DFT results

Formula, System, Functional, Remark, Result
NH3 attack on a MoO2(OH)-OMoO2OH cluster representing MoO3 with Mo–O bond rupture in aqueous medium, "3 added explicit waters, c(etchant) = 1 mol/L, via initial addition of the new group to the metal", LC-ωPBE-D3(BJ)/SMD//B3LYP-D4, "this method missed its lab check; the change with temperature is unreliable; the metal has fewer neighbors than in many solids, so may react far more easily than its film; the metal may hold too few waters; ωB97M-V's barriers on metals are below measured ones; forms with a further bridge, which can be much lower, were left out", "log10 of the Eyring rate per bond in s⁻¹ (80 °C, 1 mol/L of etchant) 2.3"
Si–O bond cleavage in Si(OH)3-OSi(OH)3 (SiO2 cluster model) by HF with HCl in aqueous solution, "3 extra explicit H2O, [preassociated etchant] = 1 M, associative mechanism", LC-ωPBE-D3(BJ)/SMD//B3LYP-D4, this method missed its lab check; the change with temperature is unreliable, "log10 of the Eyring rate per bond in s⁻¹ (80 °C, 1 mol/L of preassociated etchant) 3.1"
hydrolysis of the Ge–Si bond in the SiGe cluster model Ge(SiH3)2(OH)-SiH3 by H2O in aqueous solution, "+3 explicit H2O, pure H2O, direct, no adduct", LC-ωPBE-D3(BJ)/SMD//B3LYP-D4, this method missed its lab check; the change with temperature is unreliable; ωB97M-V's barriers for Ge and SiGe are far above those from measured etch rates, "log10 of the Eyring rate per bond in s⁻¹ (80 °C, in pure water) -14.3; log10 of the Eyring rate per bond in s⁻¹ (160 °C, in pure water) -10.7"
aqueous cleavage of the B-O bond of B(OH)2-OSi(OH)3 (a cluster model of borosilicate glass) by OH⁻ with N(CH3)4⁺, "3 extra explicit H2O, [preassociated etchant] = 1 M, associative mechanism", ωB97M-V/C-PCM//B3LYP-D4, this method missed its lab check; the change with temperature is unreliable, "log10 of the Eyring rate per bond in s⁻¹ (80 °C, 1 mol/L of preassociated etchant) 6.0"
aqueous cleavage of the Si-O bond of SiF3-OSO2OH (a cluster model of SiO2 in sulfuric acid) by F⁻, "3 additional explicit H₂O, etchant at 1 mol L⁻¹, associative reaction path", ωB97M-V/C-PCM//B3LYP-D4, this method missed its lab check; the change with temperature is unreliable, "log10 of the Eyring rate per bond in s⁻¹ (80 °C, 1 mol/L of etchant) 10.1"
aqueous cleavage of the Si-O bond of Si(OH)3-OH by two HF, "3 extra explicit H2O, [preassociated etchant] = 1 M, associative mechanism", PBE0-D3(BJ)/SMD//B3LYP-D4, this method missed its lab check; the change with temperature is unreliable, "log10 of the Eyring rate per bond in s⁻¹ (80 °C, 1 mol/L of preassociated etchant) 2.6"
the aqueous cleavage of the Hf-O bond of Hf(OH)3-OTi(OH)3 (a cluster model of doped or mixed HfO2) by HF2⁻, "3 further explicit waters, etchant at 1 mol/L, a path on which the metal first binds the new group", r2SCAN-D4/SMD//B3LYP-D4, "this method missed its lab check; the change with temperature is unreliable; another path, with a much lower barrier, may be taken instead; the metal has fewer neighbors than in many solids, so may react far more easily than its film; the metal may hold too few waters; ωB97M-V's barriers on metals are below measured ones; forms with a further bridge, which can be much lower, were left out", "log10 of the Eyring rate per bond in s⁻¹ (80 °C, 1 mol/L of etchant) 3.4"
hydrolysis of the Si–C bond of Si(OSiH3)3-CH3 (a low-k organosilicate cluster model) in aqueous solution, "neat H₂O, associative path, 3 added explicit H₂O", ωB97M-V/C-PCM//B3LYP-D4, this method missed its lab check; the change with temperature is unreliable, "log10 of the Eyring rate per bond in s⁻¹ (80 °C, in pure water) -20.3; log10 of the Eyring rate per bond in s⁻¹ (160 °C, in pure water) -16.1"
"the aqueous cleavage of the Zn-O bond of Zn(OH)(H2O)2-OGa(OH)2(H2O) (a cluster model of an oxide of In, Ga, Zn or Sn, such as IGZO or ITO) by H2O2 (keeping its O-O bond)", "3 further explicit waters, etchant at 1 mol/L, a path on which the metal first binds the new group", PBE0-D3(BJ)/SMD//B3LYP-D4, "this method missed its lab check; the change with temperature is unreliable; the metal has fewer neighbors than in many solids, so may react far more easily than its film; the metal may hold too few waters; ωB97M-V's barriers on metals are below measured ones; forms with a further bridge, which can be much lower, were left out", "log10 of the Eyring rate per bond in s⁻¹ (80 °C, 1 mol/L of etchant) 9.7"
"aqueous-phase, H2PO4⁻-mediated Si–N hydrolysis of the SiN_x cluster model Si(NH2)3-NHSiH3", "3 additional explicit H₂O, etchant at 1 mol L⁻¹, associative reaction path", LC-ωPBE-D3(BJ)/SMD//B3LYP-D4, "this method missed its lab check; the change with temperature is unreliable; another path, with a much lower barrier, may be taken instead; ωB97M-V's Si-N barriers are far below those from measured etch rates", "log10 of the Eyring rate per bond in s⁻¹ (80 °C, 1 mol/L of etchant) 7.2; log10 of the Eyring rate per bond in s⁻¹ (160 °C, 1 mol/L of etchant) 6.5"
reaction of water with Si(OH)3–CH2SiH3 (model compound for SiC or SiCO) that cleaves the Si–C linkage in aqueous solution, "neat H₂O, associative path, 3 added explicit H₂O", DLPNO-CCSD(T)/CBS//B3LYP-D4 plus ωB97M-V/SMD solvation, this method missed its lab check; the change with temperature is unreliable, "log10 of the Eyring rate per bond in s⁻¹ (80 °C, in pure water) -17.3; log10 of the Eyring rate per bond in s⁻¹ (160 °C, in pure water) -13.5"
aqueous cleavage of the Si-O bond of Si(OH)F2-OSiH3 (a cluster model of SiO2) by water (helped by NH4⁺), "3 additional explicit H₂O, etchant at 1 mol L⁻¹, associative reaction path", ωB97M-V/C-PCM//B3LYP-D4, this method missed its lab check; the change with temperature is unreliable, "log10 of the Eyring rate per bond in s⁻¹ (80 °C, 1 mol/L of etchant) 2.6"
the aqueous cleavage of the Si-O bond of Si(OCH2CH3)3-OCH2CH3 by acid hydrolysis with H3O⁺, "3 further explicit waters, etchant at 1 mol/L, associative path", r2SCAN-D4/SMD//B3LYP-D4, "this method missed its lab check; the change with temperature is unreliable; probably too high, as the hydronium must stay beside the bond", "log10 of the Eyring rate per bond in s⁻¹ (80 °C, 1 mol/L of etchant) -0.8; log10 of the Eyring rate per bond in s⁻¹ (160 °C, 1 mol/L of etchant) -0.1"
reaction in water of the OH⁻ anion with the silicon nitride model compound Si(OH)2F-NHSiH3 to break the Si–N bond, "3 additional explicit H₂O, etchant at 1 mol L⁻¹, associative reaction path", DLPNO-CCSD(T)/CBS//B3LYP-D4 plus ωB97M-V/SMD solvation, this method missed its lab check; the change with temperature is unreliable; ωB97M-V's Si-N barriers are far below those from measured etch rates, "log10 of the Eyring rate per bond in s⁻¹ (80 °C, 1 mol/L of etchant) 4.6"
"aqueous cleavage of the Si-O bond of Si(OH)-O at a corner of the cage Si4O6, whose other corners bear H (a cluster model of SiO2) by OH⁻", "3 additional explicit H₂O, etchant at 1 mol L⁻¹, associative reaction path", ωB97M-V/C-PCM//B3LYP-D4, this method missed its lab check; the change with temperature is unreliable, "log10 of the Eyring rate per bond in s⁻¹ (80 °C, 1 mol/L of etchant) 3.5"
the aqueous oxidation of the Si-H bond of Si(GeH3)2(SiH3)-H (a cluster model of SiGe) by peracetic acid, "3 further explicit waters, etchant at 1 mol/L, one-step oxidation", LC-ωPBE-D3(BJ)/SMD//B3LYP-D4, "this method missed its lab check; the change with temperature is unreliable; B3LYP-D4 and ωB97M-V disagree, so the saddle may be misplaced", "log10 of the Eyring rate per bond in s⁻¹ (80 °C, 1 mol/L of etchant) -12.1"